Simulation summary

compound; space group; case; functional; remark; result
ordered CdS0.75Se0.25; P3m1; Al_Cd center (site 2 of 4), 25% Al doping; DFT (PBEsol); -; "calculated widest gap near the Fermi level 0.940 eV; calculated gap between filled and empty levels 0.000 eV"
BiSbSe3; Pmn21; -; HISS+SOC; -; "calculated widest gap near the Fermi level 1.083 eV; calculated gap between filled and empty levels 1.083 eV"
ZnAg2SiO4; Pc; Rh_Zn center, on 1 of 4 sublattice sites; hybrid DFT (HSE06); -; "lattice constant a 5.506 Å; lattice constant b 5.597 Å; lattice constant c 8.832 Å; mean distance from the doped site to its 4 nearest neighbours 2.124 Å; change in volume per atom 1.643 %"
Pt-Ag compound Pt4Ag; I4/m; -; vdW-DF3-opt2; -; calculated band gap 0.0 eV
Ni-Pt-Sn compound NiPt7Sn8; P-3m1; -; BEEF-vdW; doubtful: it includes the strain energy of another functional's geometry; energy of mixing from PtSn and NiSn in the P63/mmc structure 0.761 meV/atom
perovskite GaLuO3; Pnma; -; DFT (PBEsol); -; volume 11 Å³/atom
Hf-Rh-Al compound Hf2RhAl3; R-3m; Ni_Rh center, on 1 of 4 sublattice sites; HSE03; -; density of states within about 0.4 eV of the Fermi level 0.586 states/eV per atom
In3AlN3P; P3m1; -; DFT (r2SCAN); -; density of states within about 0.2 eV of the Fermi level 0.086 states/eV per atom